Calculated properties

According to MACE-MPA-0 (machine-learned potential), the intermetallic Nb2Co3Sn(10-10) surface (space group #194) (4.3 Å thin film) has a γ_surf of 2.41 J/m^2.
According to DFT-PBEsol, the intermetallic Cu5GaAl2(1 0 0) surface (space group #139) (6.3 Å thin film) has a work function Φ of 4.66 eV.
According to PET-OMat-S (machine-learned potential), LaInAl (space group P-6m2) has a lowest zone-center optical phonon frequency (negative if imaginary) of 64.53 cm^-1.
At the r2SCAN+rVV10 level, a neutral Co-site vacancy (VCo) (next to 8 Co and 4 Pd) in intermetallic Co3Pd (space group #123) (periodic cell with 32 atoms) shows a N(E) within ~0.4 eV of E_F of 0.814 states/eV per atom, a spin polarization near E_F of -64.25 %, a cell spin magnetic moment of 46.63 μB and a maximum site-projected spin moment of 2.105 μB.
According to PET-OMat-S (machine-learned potential), the intermetallic Li2CuSn2(0 0 1) surface (space group #141) (9.6 Å thin film) has a γ_surf of 0.78 J/m^2.
At the r2SCAN+SOC level, Ga at the Co position (GaCo) in CoPtGeSi (space group #26) (on 1 of 8 sublattice sites) shows a N(E) within ~0.4 eV of E_F of 0.280 states/eV per atom.
According to r2SCANh, In at the Mg position (InMg) (4-fold site) in Mg2Zn4S5Te (space group #143) (on 1 of 6 sublattice sites) has a calculated largest spacing between adjacent energy levels near the Fermi level of 1.824 eV, a calculated energy gap between occupied and unoccupied states of 0.624 eV, a cell spin magnetic moment of 1 μB and a maximum site-projected spin moment of 0.288 μB.
According to DFT-PBEsol, intermetallic MgTi2Pt2 (space group #127) has a N(E) within ~0.2 eV of E_F of 0.783 states/eV per atom.
At the DFT-PBEsol level, the intermetallic Ta5W4Cu(1 1 0) surface (space group #123) (9.1 Å thin film) shows a N(E) within ~0.2 eV of E_F of 0.879 states/eV per atom.
According to HSEsol, a 2D sheet of ordered Hf0.6Zr0.4Se2 has an electron affinity of 4.98 eV.
According to DFT (r2SCAN), As at the Te position (AsTe) (site 1 of 2) in Cu2HgSiSTe3 (space group #8) (on 1 of 12 sublattice sites) has a unit cell dimension a of 8.462 Å, a cell length b of 8.425 Å, a c lattice constant of 7.059 Å, a mean distance between the dopant and its 4 nearest neighbours of 2.434 Å and a lattice volume change on a per-atom basis of -1.405 %.
At the DFT (r2SCAN) level, the neutral C interstitial (C(i)) in intermetallic LaScNi10 (space group #47) (vs. pure elements, 24 atoms/cell) shows an E_form of 1.30 eV.
According to PET-MAD-S 1.6 (machine-learned potential), intermetallic LiMg3Rh4Zn4 (space group #8) has a mean atomic volume of 14.2 Å³/atom.
At the DFT (r2SCAN) level, the (110) surface of WMn2Al (space group Fm-3m) (6.2 Å film) (remark: doubtful: it includes the strain energy of another functional's geometry) shows a γ_surf of 1.95 J/m^2.
At the PET-OMAD-S (machine-learned potential) level, the orthorhombic LaTaO4(1 1 0) surface (11.4 Å thin film) shows a γ_surf of 0.60 J/m^2.
At the DFT (r2SCAN) level, intermetallic FeCo4 (space group #166) (remark: doubtful: it includes the strain energy of another functional's geometry) shows a ΔH_f of -0.09 eV per atom.